Computed values

- α-cristobalite SiO2(101) with 4.9 single silanols per nm², reaction O-Mn(C5H5)* + HCOOH → O-Mn(O2CH)* + CpH (co-reactant's ligand exchange; following O-H* + MnCp2 → O-Mn(C5H5)* + CpH; the grafted Mn is bonded to one O and one OH of the surface), 1.63 nm² cell: r2SCAN+rVV10 (remark: the reference surface isn't in its lowest form; the reference surface relaxed to a lower form; the surface rearranged as it relaxed) zero-point correction to the activation barrier (from the adsorbed state) -0.13 eV, zero-point correction to the transition-state energy (relative to the separated reactants) -0.10 eV, zero-point correction to the adsorption energy before reaction 0.03 eV, zero-point correction to the reaction energy (from the separated reactants to the separated products) -0.02 eV